DFT results

Formula, Symmetry, Functional, Energy of formation [eV per atom]
tetragonal magnesium scandium selenide, P-42m, SevenNet-0 (machine-learned potential), -1.39